First-principles data

Q: What does r²SCAN with HSE06 band edges give for a MgEr/ZnO(000-1) stack (remark: this method failed its lab check; 4f levels left out)?
A: The electron barrier is -0.48 eV and the hole barrier is 2.98 eV.

Q: What does r²SCAN+rVV10 give for rock-salt TbTe(100)/X1-La2SiO5(010)?
A: The shortest distance across is 2.13 Å and the interface dipole is 1.71 eV.

Task: estimate the HSE06 result for Si→C substitution at the WSi2(110)/Si(111) junction interface (areal density 1.95 × 10¹⁴ cm⁻²) (remark: the contact is strongly strained; a lone dopant may differ; an idealized interface; the same calculation in r2SCAN failed its lab check).
Answer: segregation energy (from the interior of Si) -1.07 eV, segregation energy (from the interior of WSi2) -3.09 eV and partition energy (inside WSi2 less inside Si) 2.02 eV

Task: estimate the r²SCAN+rVV10 result for the interface between CuPd(110) and Sn-terminated CaSnO3(010) (remark: this method failed a lab check: a work of adhesion's change between two substrates).
Answer: work of separation 1.75 J/m², work of adhesion (at most twice the metal's surface energy) 1.75 J/m² and contact angle 96 degrees

Q: What does r²SCAN+rVV10 with HSE06 band edges give for Pb(111) on LaAlO3(10−14) (rhombohedral perovskite structure)?
A: The electron barrier is 1.42 eV.

Q: What does r²SCAN with hybrid band edges give for amorphous AlScO3 deposited on GaN (remark: a learned potential made the glass; this method failed a lab check: barrier for electrons)?
A: The electron barrier is 2.129 eV.

Q: What does r2SCAN give for a Hf3Si2/3C-SiC(001) stack?
A: The interface energy is 1.62 J/m².

Q: What does r²SCAN+rVV10 with HSE06 band edges give for an orthorhombic PtSi(011)/orthorhombic PtF4(110) Schottky contact (remark: this method failed a lab check: a barrier's change between two metals on one substrate)?
A: The electron barrier is 0.73 eV and the hole barrier is 2.57 eV.